{"compound": "Sc2ZrN3", "space_group": "P-3m1, trigonal", "system": "Mo_Zr, 1 in 4", "method": "BEEF-vdW", "electronic DOS in a window of about ±0.4 eV centered on the Fermi energy [states/eV per atom]": 0.238}
{"compound": "HfCo2NiSi5", "space_group": "P3m1, trigonal", "system": "neutral V_Si (site 4 of 5), 36-atom cell", "method": "GGA-PBEsol", "electronic DOS in a window of about ±0.4 eV centered on the Fermi energy [states/eV per atom]": 0.357}
{"compound": "WNiIrCo", "space_group": "Ama2, orthorhombic", "method": "r²SCAN", "electronic DOS in a window of about ±0.4 eV centered on the Fermi energy [states/eV per atom]": 0.645, "spin polarisation in the vicinity of the Fermi level [%]": -1.90, "maximum site-projected spin moment [μ_B]": 1.459}
{"compound": "Cu4Si", "space_group": "I4/m, tetragonal", "system": "(110) face, 7.9 Å film", "method": "r2SCAN-L", "remark": "doubtful: it includes the strain energy of another functional's geometry", "surface energy [J/m²]": 1.58}
{"compound": "Ir3RuO8", "space_group": "Immm", "method": "r²SCAN", "average distance between Ir and its 6 nearest neighbours [Å]": 1.980}
{"compound": "La2Ru3RhGe4", "space_group": "P-4m2, tetragonal", "system": "neutral La_i, 30-atom cell", "method": "BEEF-vdW", "electronic DOS in a window of about ±0.4 eV centered on the Fermi energy [states/eV per atom]": 0.485}
{"compound": "TaWMoSe6", "space_group": "Cm", "system": "neutral Mo-on-Se antisite (site 3 of 6), 27-atom cell", "method": "r2SCAN+rVV10", "mean radial displacement of the defect's first coordination shell (positive outward) [Å]": -0.054, "largest host-atom relaxation distance [Å]": 0.151}
{"compound": "Ag2SnBiTe4", "space_group": "P2/m", "method": "OFR2", "electronic DOS in a window of about ±0.4 eV centered on the Fermi energy [states/eV per atom]": 0.318}
{"compound": "ZrTi2AgN", "space_group": "P4/mmm", "method": "rev-vdW-DF2", "remark": "doubtful: it includes the strain energy of another functional's geometry", "E_form [eV/atom]": -0.85}
{"compound": "Mg5Zn", "space_group": "R32, rhombohedral", "system": "Hg_Zn, 1 in 8", "method": "HISS", "remark": "doubtful", "electronic DOS in a window of about ±0.4 eV centered on the Fermi energy [states/eV per atom]": 0.270}
{"compound": "Ca3Pd2Ag7", "space_group": "C2/m, monoclinic", "method": "BEEF-vdW", "electronic DOS in a window of about ±0.4 eV centered on the Fermi energy [states/eV per atom]": 0.409}
{"compound": "Ti2WC2", "space_group": "R3m, rhombohedral", "method": "GGA-PBEsol", "elastic stiffness c33 [GPa]": 475.5, "elastic stiffness c44 [GPa]": 138.6, "VRH Poisson's ratio": 0.262}
{"compound": "rutile (TiO2)", "system": "(001) face, 7.4 Å film", "method": "GGA-PBEsol", "electron affinity χ [eV]": 4.16, "measured": "TiO2 (rutile, P42/mnm): electron affinity 4 eV (single crystal, derived from Au barrier height, assuming effective mass 9 m0, Au Schottky barrier)"}
{"compound": "Zr3Rh2AuAl3", "space_group": "P-62m, hexagonal", "method": "GGA-PBEsol", "E_form [eV/atom]": -0.79}
{"compound": "CoSi4", "space_group": "P3121", "method": "PBEsol+DMFT", "largest local d moment surviving at long times in the paramagnet [μ_B]": 0.027, "largest instantaneous d-electron local moment [μ_B]": 1.308}
{"compound": "In2AlAs2Sb", "space_group": "I-4m2, tetragonal", "method": "PET-OMat-S (machine-learned potential)", "cell volume per atom [Å3/atom]": 29.5}